When Mn substituting for Si (site 2 of 3) in Nb5Si3 (Fmmm) (1 in 12) is calculated with r²SCAN+rVV10, the substitution energy is 2.6 eV.
We ran PBE0+SOC on Ga8P3As2Sb3 (P3m1) and found that its computed widest gap near the Fermi level is 0.266 eV and its computed gap between filled and empty levels is 0.266 eV.